PBE+D3(BJ) gives Te substituting for I in rock-salt RbI (1 in 16) a net spin moment of the cell of 0.996 μB and a largest spin moment on one atom of 0.416 μB.